Simulation summary

## lone W adatom on the Mn-alloyed Ta(110) surface, with Mn in 25% of top-layer sites
DFT-PBEsol results
remark: a lower site may have been missed; the clean slab's structure differs between functionals; the added element's arrangement is assumed
minimum adatom–Ta distance at the TS of the lowest-barrier hop: 2.39 Å
adatom height at the transition state of the easiest hop, relative to the clean surface's outermost atom: 1.81 Å
net Bader charge at the saddle point of the lowest-energy hopping path: -0.46 e
size of the adatom's Hirshfeld spin moment at the activated state of the easiest hop: 0.22 μ_B